| crystal | symmetry | theory | crystallographic density D$_x$ [g/cm³] |
|---|---|---|---|
| VWO$_5$ | P4/n | r2SCAN+U+rVV10 | 5.80 |